Calculated properties

BaSrAgBi (space group F-43m), +1.5% equibiaxial strain in (111)
functional: PET-OMAD-S (machine-learned potential)
wavenumber of the lowest-lying optical phonon at the Brillouin zone centre (negative if imaginary): 45.00 cm⁻¹